DFT results

Calculations on Au3In4Sb2 (#71) with DFT (PBEsol) yield a formation energy per atom of -0.2 eV per atom.